SnBiInTe$_4$ (R3m, no. 160), isolated sheet, number of layers: 1 / rev-vdW-DF2 (remark: doubtful) / VBM depth below vacuum 5.01 eV